{"formula": "Ca2(SO4)(OH)2", "sg": "C2/c", "xc": "r²SCAN with spin–orbit coupling", "valence spin splitting [meV]": 0.00, "valence spin splitting coefficient α [eV Å]": 0.00, "conduction spin splitting [meV]": 0.00, "conduction spin splitting coefficient α [eV Å]": 0.00}
{"formula": "Y6CTe3Se2", "sg": "C2/m, monoclinic", "xc": "r²SCAN+rVV10", "mean Bader charge (Y) [e]": 1.68, "mean Bader charge (C) [e]": -2.54, "mean Bader charge (Te) [e]": -1.42, "mean Bader charge (Se) [e]": -1.63}
{"formula": "Ba2MnZrO6", "sg": "Fm-3m, cubic", "xc": "r²SCAN+U", "mean electron mass [electron masses]": 1.50}
{"formula": "Sr5Al5Sn", "sg": "P-6m2, hexagonal", "xc": "r2SCAN meta-GGA", "volume [Å³ per atom]": 28.9}
{"formula": "CaGdGa3O7", "sg": "Cmm2, orthorhombic", "xc": "r2SCAN meta-GGA", "calculated least direct gap [eV]": 3.88}
{"formula": "Mg2Ag3Sn", "sg": "P2/m", "xc": "r2SCAN meta-GGA", "states at the Fermi level [per eV per atom]": 0.23}
{"formula": "Y2CuAl", "sg": "P4/mmm, tetragonal", "xc": "r2SCAN meta-GGA", "remark": "metallic, and in good metals electrons carry most of the heat", "bulk over shear modulus": 1.71, "longitudinal sound speed [km/s]": 4.96, "transverse sound speed [km/s]": 2.84, "mean sound speed [km/s]": 3.16, "Debye temperature [K]": 334, "minimum lattice thermal conductivity [W/(m K)]": 0.75}
{"formula": "theta-CuGa2", "xc": "r2SCAN meta-GGA", "mean Bader basin volume (Cu) [Å³]": 13.0, "mean Bader basin volume (Ga) [Å³]": 16.3}